TASK on r²SCAN+rVV10 geometries run on HfS2 (P-3m1) with V on 4.17% of the Hf sites (6.2×10²⁰ cm⁻³), bulk layered crystal, periodic array of neutral dopants, at the undoped r2SCAN+rVV10 lattice, no spin-orbit coupling (remark: not checked against measurements) finished: calculated mean energy of the second-lowest majority-spin impurity band in the gap (above the valence band edge) = 0.66 eV, calculated bottom of the second-lowest majority-spin impurity band in the gap (above the valence band edge) = 0.63 eV, calculated top of the second-lowest majority-spin impurity band in the gap (above the valence band edge) = 0.67 eV, filling of the second-lowest majority-spin impurity band in the gap = 0.0 %, share on V of the second-lowest majority-spin impurity band in the gap = 81 %, share on V's neighbors of the second-lowest majority-spin impurity band in the gap = 10 %
LAK on r²SCAN geometries run on GaN (P63mc) with Sn on 6.25% of the N sites (2.7×10²¹ cm⁻³), periodic array of neutral dopants, at the undoped r2SCAN lattice, no spin-orbit coupling (remark: not checked against measurements) finished: calculated mean energy of the second-lowest majority-spin impurity band in the gap (above the valence band edge) = 1.69 eV, calculated bottom of the second-lowest majority-spin impurity band in the gap (above the valence band edge) = 1.43 eV, calculated top of the second-lowest majority-spin impurity band in the gap (above the valence band edge) = 2.92 eV, filling of the second-lowest majority-spin impurity band in the gap = 97 %, share on Sn of the second-lowest majority-spin impurity band in the gap = 35 %, share on Sn's neighbors of the second-lowest majority-spin impurity band in the gap = 24 %
HSE06 on r²SCAN geometries run on R3m-phase InGaZnO4 doped on the Ga site at Re/(Re + Ga) = 11.1 at.% (1.4×10²¹ Re atoms/cm³), crystalline, Ga and Zn in distinct layers, ordered neutral dopants, lattice constants fixed at pristine r2SCAN values, dopant site symmetry m, SOC neglected (remark: not checked against measurements; another form is close in energy, and other methods may prefer it) finished: calculated mean energy of the second-lowest majority-spin impurity band in the gap (above the valence band edge) = 1.79 eV, calculated bottom of the second-lowest majority-spin impurity band in the gap (above the valence band edge) = 1.70 eV, calculated top of the second-lowest majority-spin impurity band in the gap (above the valence band edge) = 1.87 eV, filling of the second-lowest majority-spin impurity band in the gap = 100 %, share on Re of the second-lowest majority-spin impurity band in the gap = 64 %, share on Re's neighbors of the second-lowest majority-spin impurity band in the gap = 22 %
LAK on r²SCAN geometries run on 4H-SiC (P63mc) with Mn on 6.25% of the C sites (3.0×10²¹ cm⁻³), periodic array of neutral dopants, site beside 4 Si (hexagonal), at the undoped r2SCAN lattice, site symmetry m, no spin-orbit coupling (remark: not checked against measurements; another form is close in energy, and other methods may prefer it) finished: calculated mean energy of the second-lowest majority-spin impurity band in the gap (above the valence band edge) = 1.10 eV, calculated bottom of the second-lowest majority-spin impurity band in the gap (above the valence band edge) = 0.77 eV, calculated top of the second-lowest majority-spin impurity band in the gap (above the valence band edge) = 1.37 eV, filling of the second-lowest majority-spin impurity band in the gap = 100 %, share on Mn of the second-lowest majority-spin impurity band in the gap = 80 %, share on Mn's neighbors of the second-lowest majority-spin impurity band in the gap = 6 %
TASK on r²SCAN geometries run on GaAlAs2 (P-4m2) with O on 1.56% of the As sites (3.4×10²⁰ cm⁻³), ordered alloy, periodic array of neutral dopants, at the undoped r2SCAN lattice, site symmetry mm2, no spin-orbit coupling (remark: not checked against measurements; another form is close in energy, and other methods may prefer it) finished: calculated mean energy of the second-lowest majority-spin impurity band in the gap (above the valence band edge) = 1.59 eV, calculated bottom of the second-lowest majority-spin impurity band in the gap (above the valence band edge) = 1.50 eV, calculated top of the second-lowest majority-spin impurity band in the gap (above the valence band edge) = 1.76 eV, filling of the second-lowest majority-spin impurity band in the gap = 0.0 %, share on O of the second-lowest majority-spin impurity band in the gap = 4 %, share on O's neighbors of the second-lowest majority-spin impurity band in the gap = 48 %